Computed values

Formula, Theory, Volume added by the dopant [Å³], Energy left once the dopant is taken out [eV], "Volume change left once the dopant is taken out, in size [Å³]"
"Al_Ge substitutional defect with 3 Ti, 2 Ge and 1 Si nearest neighbors at site 4 in plane 1 of Si0.5Ge0.5/a-Ti0.50(Si,Ge)0.50 interface sample 9", r2SCAN, -1.19, 0.0022, 0.19